Calculated properties

gas-phase reaction Ti(NMe2)(OH)3 → Ti(OH)3 + NMe2 | a collision-limit estimate on ωB97M-V//PBE0-D3(BJ) (remark: not checked against measurements; unsure, as CCSD(T) disagrees) | log10 of an upper bound on the high-pressure rate constant in s⁻¹ at 200 °C -11.5 | log10 of an upper bound on the high-pressure rate constant in s⁻¹ at 300 °C -6.2 | log10 of an upper bound on the high-pressure rate constant in s⁻¹ at 400 °C -2.4
gas-phase reaction SiMe3(NEtMe) → SiMe3 + NEtMe | a collision-limit estimate on PBE0-D3(BJ) (remark: not checked against measurements) | log10 of an upper bound on the high-pressure rate constant in s⁻¹ at 200 °C -21.2 | log10 of an upper bound on the high-pressure rate constant in s⁻¹ at 300 °C -14.0 | log10 of an upper bound on the high-pressure rate constant in s⁻¹ at 400 °C -9.1
the gas-phase reaction ReI(CO)5 → ReI(CO)4 + CO | a collision-limit estimate on CCSD(T)//PBE0-D3(BJ) (remark: not checked against measurements) | log10 of an upper bound on the high-pressure rate constant in s⁻¹ at 200 °C 4.0 | log10 of an upper bound on the high-pressure rate constant in s⁻¹ at 300 °C 6.5 | log10 of an upper bound on the high-pressure rate constant in s⁻¹ at 400 °C 8.2
gas-phase reaction Cu(acac)(CO) → Cu(acac) + CO, acac: acetylacetonato | a collision-limit estimate on ωB97M-V//PBE0-D3(BJ) (remark: not checked against measurements) | log10 of an upper bound on the high-pressure rate constant in s⁻¹ at 200 °C 2.7 | log10 of an upper bound on the high-pressure rate constant in s⁻¹ at 300 °C 5.3 | log10 of an upper bound on the high-pressure rate constant in s⁻¹ at 400 °C 7.1